Computed values

According to DFT-r2SCAN, SrLa2Ta2N6 [I4/mmm] has a static dielectric constant of 64.3.

At the r2SCAN+U+rVV10 and HSE06 level, monoclinic CoK₂Cl₄ [#14] shows a static dielectric constant of 5.5.

At the r2SCAN and PBEsol+U level, Ag2Cr2AsS6 [C2/m] shows a static dielectric constant of 16.9.

At the DFT-r2SCAN level, In3AlO6 [R-3] shows a static dielectric constant of 10.7.